Sr<sub>2</sub>FeTiO<sub>6</sub> [P4/mmm] by r2SCAN+U -> largest atomic moment 3.72 μB, magnetisation 0.40 T, lead of parallel spins over the best other order 16 meV per magnetic atom
Co<sub>2</sub>AsO<sub>3</sub>(AsO<sub>4</sub>) [P1] by r2SCAN+U -> largest atomic moment 2.91 μB, magnetisation 0.00 T, lead of parallel spins over the best other order -33 meV per magnetic atom